With RPBE on r2SCAN+rVV10 geometries, we obtain for (0001)-oriented wurtzite Zn0.67Mg0.33O between short-circuited iridium-terminated IrAl(001) electrodes (thickness 8 cation layers, zigzag-chain ordering of the minority cation, IrAl in the CsCl structure strained to the film's in-plane lattice, single domain, abrupt interfaces) (remark: the same calculation in HSE06 missed its lab check; the electrode is strained by up to 6.2%; a band edge is near the Fermi level in r2SCAN+rVV10, so carriers may spill into the film) an electron barrier (interface that the polarization points away from) of -0.14 eV, an electron barrier (interface that the polarization points toward) of 0.61 eV, a hole barrier (interface that the polarization points away from) of 1.97 eV and a hole barrier (interface that the polarization points toward) of 1.22 eV.